[DFT-LDA] ZnCdSn2P3Sb [P1]: E_form = -0.1 eV/atom
[rVV10] Hf4S5Te3 [Pm]: E_form = -1.3 eV/atom
[r2SCAN meta-GGA] MgCd2ZnS3O [Pm]: E_form = -1.2 eV/atom
[SOGGA] BeHg3TeS3 [R3m]: E_form = -0.3 eV/atom
[HSE06 hybrid DFT] Ca2GaSi [Amm2] (remark: doubtful: it includes the strain energy of another functional's geometry): E_form = -0.5 eV/atom
[r2SCAN meta-GGA] NbMoAgAl5 [Pmm2]: E_form = -0.3 eV/atom
[OFR2] SrRuHgH6 [R3m]: E_form = -0.2 eV/atom
[r2SCAN meta-GGA] TiTaWPt [P4mm]: E_form = -0.5 eV/atom